crystal  space group  functional  remark  result
LiPaO3  Cmcm  r2SCAN+rVV10  -  ρ_calc 8.37 g/cm^3; E_compound − E_competing phases -39 meV atom⁻¹; E_coh per atom 6.86 eV atom⁻¹
DyGa4Ti2  I4/mmm  DFT (r2SCAN)  -  volume per atom 17.6 Å3/atom
sodium tetrafluoroaluminate  Cmcm  r2SCAN+rVV10  -  ΔEf -3.64 eV atom⁻¹
IrLaOsP2(112)  P4/nmm  PET-MAD, on structures that it relaxed and DFT didn't  on (112), nearest to Os  Ea(N2(g) dissociative adsorption, MLIP//MLIP) 1.15 eV; N2 dissociation barrier from the adsorbed state, with energies and relaxed structures from a machine-learned interatomic potential 1.80 eV; N2 dissociation TS energy from a machine-learning potential on structures it optimized 1.15 eV; MLIP energy of adjacent coadsorbed N2 fragments (MLIP-relaxed structures) 0.82 eV